formula, space group, system, method, remark, result
a-InGaZnO4 cooled at a rate of 3 × 10¹² K/s, -, "In atom (bonded to 5 O; to 6 O without the defect; 3.93 Å from the defect) at an O vacancy holding two H (charge 0; as two H on metals; the missing O was bonded to 1 In, 1 Ga and 1 Zn; nearest metals Zn at 2.1 Å, In at 2.1 Å, Zn at 2.7 Å, Ga at 3.0 Å and Ga at 3.1 Å)", r²SCAN, "such values missed their lab check, which had only other elements; a learned potential made the glass; the sign means little, as η is near 1", ¹¹⁵In quadrupolar coupling constant C_Q -299 MHz; quadrupole asymmetry parameter η 0.92
"Si(100)-(2×1), with one H on each dimer atom", -, "etch step H2O2(g) → H2O (near the surface, with no covalent bond to it) + O (on the site's own Si and its neighbour Si), with the surface's Si-Si (the named bond) parted (the first reaction of H2O2 near the Si-Si dimer bond of (*Ge)(*Si)(*SiH)SiH; Ge in place of one of the site's Si neighbours), 1.18 nm² cell", r2SCAN+rVV10, -, "O-O distance at the transition state, a bond that the reaction breaks 1.72 angstrom; lower-bound estimate of the imaginary harmonic frequency at the transition state 389 cm^-1"
pristine TiN(100), -, "MoCl5 adsorbed on a full inhibitor layer of CF3COOH (bound by CF3COOH → C2O2F3* + ½ H2; 5.6 per nm²), less one molecule per cell,, 1.78 nm² surface unit cell, gas-phase pressure of 10 Pa", transition-state theory on optB88-vdW//r2SCAN+rVV10, not checked against measurements; with estimated vibrations, "lg θeq for molecular adsorption at 400 °C, with no reactions considered -9.2"
molybdenum, "Im-3m, cubic", As replacing Mo at the coherent twin interface with (112) twin plane, PBEsol on r2SCAN geometries, not checked against measurements, "E_seg at the site nearest the fault plane, negative for binding -0.150 eV; E_seg at the most stable site near the fault, negative for binding -0.332 eV"
"tetragonal HfO2:Ti (P42/nmc, Ti at 6.25% of cations)", -, "in-plane cell vectors of the polar phase's (001) plane scaled by -1% biaxial strain, own orientation of lowest energy, one special quasi-random Hf30Ti2O64 cell", r2SCAN+rVV10, "the tetragonal cell is distorted, and is tetragonal only on average", effective coordination number of Ti 5.3; average length of bonds to Ti 1.945 angstrom; effective coordination number of Hf 6.6; average length of bonds to Hf 2.119 angstrom; effective coordination number of O 3.3; average length of bonds to O 2.106 angstrom
pristine GaN(10-10), -, "Si atom (in C2H6ClSi; bonded to 2 C and Cl, and to N of the surface) of reacted SiMe3Cl (split into C2H6ClSi (on Ga and N) and CH3 (on Ga)), coverage = 1.01/nm2", r2SCAN+rVV10, other products may be lower, bonded Si–C distance 1.86 angstrom; bonded Si–Cl distance 2.20 angstrom; Si–N(surf) bond length 1.73 angstrom; height above the topmost non-hydrogen atom of the adsorbate-free surface 1.9 angstrom
amorphous In-Ga-Zn oxide (In:Ga:Zn = 2:1:1), -, "O atom (bonded to 3 In; 2.75 Å from the defect) at an O vacancy holding one H (charge +1; as H on metal; the missing O was bonded to 2 In and 2 Zn; nearest metals Zn at 1.8 Å, Zn at 2.0 Å, In at 2.3 Å, In at 2.6 Å and Ga at 3.4 Å)", r²SCAN, "such values missed their lab check; a learned potential made the glass; the sign means little, as η is near 1", ¹⁷O C_Q 3.70 MHz; quadrupole asymmetry parameter η 0.92
Ru(CH3C(CH2)C(CH2)CH2)(ads) on Ru(10-15), -, -, r2SCAN+rVV10//rev-vdW-DF2, the same calculation in rev-vdW-DF2 missed its lab check, "energy of formation from Ru(s), CH4(g) and H2(g) 3.60 eV"
homogeneous gas-phase protolytic reaction between BCl3 and HN(CH3)2 producing BCl2N(CH3)2 and HCl, -, -, PW6B95-D3(BJ)//ωB97X-D3(BJ), the same calculation in ωB97M-V missed its lab check on activation energies, "Δ‡H at 298 K (singlet PES, referenced to separated reactants) -2.4 kJ/mol"
B2CI5La4, "C2/m, monoclinic", "r²SCAN geometry, b < c < a setting", HSE06 + Boltzmann transport with a constant mean free path, "the same calculation in r2SCAN missed its lab check; without dispersion, so weakly bound layers or chains may lie too far apart; a component's sign depends on the scattering that is assumed; so anisotropic that a polycrystal's value can lie far from the mean; numerically unsure, as it hardly conducts in one direction", "low-field ordinary Hall constant at 295 K, averaged over field directions (positive if hole-like) 215 ×10⁻¹⁰ m³/C"
monoclinic zirconium(IV) oxide, -, "complex of an O-site vacancy and a F-for-O substitution, most stable geometry for each charge state", DD-r2SCAN, the supercell may bias an open shell's anisotropy; not checked against measurements, "dE_f/dε for biaxial strain in the (001) plane, tension positive, q = 0 -32 meV/%; formation energy change per unit tensile strain under [100] uniaxial stress, defect charge 0 -1 meV/%"
atomic Cl adsorbed on amorphous SiO2 with 4.1 Si-CH3 per nm², -, adsorbate loading of 0.69 per nm², r2SCAN+rVV10, "one small patch, and a learned potential made the glass; at best metastable, as a reacted form is lower in r2SCAN+rVV10", "Bader charge on the adsorbate (net, positive for electron loss) -0.13 e; adsorption-induced vacuum level shift 0.08 eV; modulus of the adsorbate's Hirshfeld-projected spin magnetic moment 0.79 μB"